Within PBEsol+SOC, HfAl2Mn3 (P4/mmm) (+1.8% shear strain between [100] and [001]) is found to have a net magnetic moment μ of 1.22 μ_B/atom.
Sc$_{4}$Au$_{3}$In (R-3m) (biaxially strained by +2% in the (10-10) plane) was studied in DFT-HSE06, where its volume per atom equals 20.7 Å3/atom.
Cu6InSb (P-6m2) was studied in PET-OMat-S (machine-learned potential), where its softest optical mode frequency at q = 0 (negative if unstable) equals 87.76 cm-1.
In2Al5As4Bi3 (R3m) (-1.6% uniaxial strain along [1-100]) was studied in MACE-MPA-0 (machine-learned potential), where its softest optical mode frequency at q = 0 (negative if unstable) equals 16.98 cm-1.